BaNb7O9 [P4/mmm] | phonons alone in PBEsol, at 300 K | 300 K mean free path of conduction electrons: 8.2 nm
Ni2ScSn2Ti [P-4m2] | r2SCAN | net spin moment: 0.00 μ_B/atom